Computed values

sX-LDA run on TlGeI3 [Pnma], (010) surface, 8.6 Å film finished: EA = 3.43 eV
DFT-HSE06 run on GeTe2 [C2/c], (001) surface, 20.1 Å film (remark: doubtful: this k-mesh is coarse for a metal) finished: EA = 4.87 eV